crystal & symmetry & functional & V/N [Å³/atom] \\
\hline
Hf2CO & P4/mmm & DFT (PBEsol) & 12 \\